Within LDA, HfNbN2 [P4/mmm] (remark: doubtful: it includes the strain energy of another functional's geometry) is found to have a formation energy of -1.7 eV/atom.

Sr2ScNbO6 [P4/mmm] was studied in PBE (remark: doubtful: it includes the strain energy of another functional's geometry), where its formation energy equals -3.1 eV/atom.

BiGaO2Te [I4mm] was studied in LDA, where its formation energy equals -1.0 eV/atom.

Within PBEsol, EuSb2Sn [P3m1, no. 156] is found to have a formation energy of -0.1 eV/atom.

GaN4Sc2Y [C2/m, no. 12] was studied in LDA, where its formation energy equals -1.9 eV/atom.

Br4Tl2Zn [P2_1, no. 4] was studied in PET-OMat-S (machine-learned potential), where its formation energy equals -1.0 eV/atom.

Within PBEsol, MgO10Sr4Ti3 [Cm, no. 8] is found to have a formation energy of -3.0 eV/atom.

Within r2SCAN, BaCaMn2O6 [P4/mmm, no. 123] (remark: not the ground state) is found to have a formation energy of -2.5 eV/atom.